| Crystal | Space group | System | Theory | Result |
|---|---|---|---|---|
| CsEr3Se5 | Pnma | - | r²SCAN+rVV10 | ⟨V<sub>Bader</sub>⟩(Cs) 38.6 Å^3; ⟨V<sub>Bader</sub>⟩(Er) 15.5 Å^3; ⟨V<sub>Bader</sub>⟩(Se) 36.2 Å^3 |
| C<sub>3</sub>H<sub>10</sub>Mn<sub>2</sub>N<sub>2</sub>Se<sub>2</sub> | Cmc2<sub>1</sub>, no. 36 | - | r²SCAN+rVV10 | ⟨V<sub>Bader</sub>⟩(N) 13.6 Å^3; ⟨V<sub>Bader</sub>⟩(H) 6.2 Å^3; ⟨V<sub>Bader</sub>⟩(Mn) 14.5 Å^3; ⟨V<sub>Bader</sub>⟩(C) 8.1 Å^3; ⟨V<sub>Bader</sub>⟩(Se) 36.0 Å^3 |
| Sr<sub>4</sub>RhBr<sub>5</sub> | C2/m, no. 12 | - | HSE | calculated E<sub>g</sub> 1.36 eV |
| Na<sub>2</sub>NiRhO<sub>4</sub> | P2/m, no. 10 | - | r²SCAN+U | DOS(E<sub>F</sub>) 0.34 per eV per atom |
| Sr<sub>2</sub>MnS<sub>2</sub>F<sub>2</sub> | P-4m2, no. 115 | - | r²SCAN shifted to the HSE06 gap | n<sub>o</sub>(589 nm) 2.10; RI at 589 nm (along c) 2.00 |
| Ca<sub>2</sub>Pd<sub>3</sub>CuSb<sub>4</sub> | P-4m2, no. 115 | - | r²SCAN | Pd 4d electron count per atom (filled states) 9.4; occupied Pd 4d band center relative to the Fermi level -3.44 eV; Cu 3d electron count per atom (filled states) 9.8; occupied Cu 3d band center relative to the Fermi level -3.03 eV; Sb 5s electron count per atom (filled states) 1.7; occupied Sb 5s band center relative to the Fermi level -9.67 eV |
| V<sub>3</sub>Ni<sub>2</sub>N | P4<sub>1</sub>32, no. 213 | - | r²SCAN | Ni NQCC (absolute value) 1.38 MHz; frequency of the uppermost Ni NQR line 0.695 MHz; main component V<sub>zz</sub> of the EFG tensor at N -0.34 ×10²¹ V/m²; η of the EFG at N 0.01; N NQCC (absolute value) 0.167 MHz; frequency of the uppermost N NQR line 0.125 MHz |
| ScRh2Ge | I4/mmm | - | r²SCAN | plasma energy 4.97 eV; root-mean-square Fermi velocity 7.48 ×10⁵ m/s; λ × ρ<sub>0</sub> 15.2 ×10⁻¹⁶ Ω m²; minimum unscreened plasma frequency 2.26 eV; maximum plasma frequency 8.00 eV; resistivity–mean free path product along the best axis 5.99 ×10⁻¹⁶ Ω m² |
| ZrV2B2 | I4/mmm | - | r²SCAN | ⟨V<sub>Bader</sub>⟩(Zr) 12.4 Å^3; ⟨V<sub>Bader</sub>⟩(V) 10.9 Å^3; ⟨V<sub>Bader</sub>⟩(B) 12.0 Å^3 |
| LaYAsS | R3m, no. 160 | - | r²SCAN+rVV10 | mean net atomic charge of La from Bader analysis 1.59 e; mean net atomic charge of Y from Bader analysis 1.81 e; mean net atomic charge of As from Bader analysis -1.84 e; mean net atomic charge of S from Bader analysis -1.56 e |
| MgPd<sub>3</sub>Au<sub>2</sub> | P-62m, no. 189 | - | r²SCAN | shear modulus 43.7 GPa; Young's modulus (Y) 119 GPa; transverse contraction ratio 0.37; crystal density 12.8 g/cm³; bulk modulus 147 GPa; A^U 0.29 |
| Zr<sub>4</sub>Ru<sub>5</sub>In | P4/mmm, no. 123 | - | r²SCAN | reflection dip wavelength λ<sub>dip</sub> 600 nm; dip reflectance 49 % |
| Sc2Rh5GeB2 | P4/mbm | - | r²SCAN | CIELAB lightness 75; a* -4; colour coordinate b* 4; CIELAB chroma C* 5 |
| FeCoPd<sub>4</sub> | P4/mmm, no. 123 | - | r²SCAN | reflectance at 450 nm 61 %; reflectance at 550 nm 66 %; reflectance at 633 nm 67 %; reflectance at 650 nm 67 % |
| Fr4CmO4 | C2/m | - | r²SCAN+rVV10 | net magnetisation 0.00 μB per formula unit |
| Nb<sub>5</sub>GaB<sub>2</sub> | I4/mcm, no. 140 | - | r²SCAN | distance between nearest boron atoms 2.01 Å; shortest Nb–B bond length 2.41 Å; shortest Nb–Ga bond length 2.70 Å |
| C<sub>8</sub>H<sub>20</sub>NiO<sub>8</sub> | P-1, no. 2 | - | r²SCAN+rVV10 | total magnetic moment per atom 0.00 μ_B/atom |
| PdTi<sub>3</sub>S<sub>6</sub> | R-3, no. 148 | - | r²SCAN | mean net atomic charge of Pd from Bader analysis 0.41 e; mean net atomic charge of Ti from Bader analysis 1.79 e; mean net atomic charge of S from Bader analysis -0.96 e |
| Ba3CoRu2O9 | Cmcm | 99Ru Mössbauer spectrum | r²SCAN | Ru isomer shift δ (vs. Ru metal) -0.01 mm/s; Ru Mössbauer quadrupole coupling constant e²qQ 0.10 mm/s; main component V<sub>zz</sub> of the EFG tensor at Ru 1.25 ×10²¹ V/m²; η of the EFG at Ru 0.64 |
| Fe2NiRh | I4/mmm | - | r²SCAN | CIELAB lightness 81; a* 0.00; colour coordinate b* -1; CIELAB chroma C* 2 |
| C<sub>12</sub>H<sub>14</sub>O<sub>4</sub>Zn | Cc, no. 9 | - | r²SCAN+rVV10 | density of states effective mass of holes 10 m_0; effective density of states in the valence band at 300 K 8.5e+20 per cm³; valence-band separation E<sub>v1</sub> − E<sub>v2</sub> 0.00 eV |
| LaAgW2O8 | P-1 | - | r²SCAN | conduction-band effective mass 1.70 m_0 |
| CaLaIr2Ga | Imm2 | - | r²SCAN | formation energy from the elements -0.75 eV per atom |
| K<sub>3</sub>PaU<sub>2</sub>As<sub>6</sub> | C2/m, no. 12 | - | HSE | calculated min. direct gap 1.44 eV |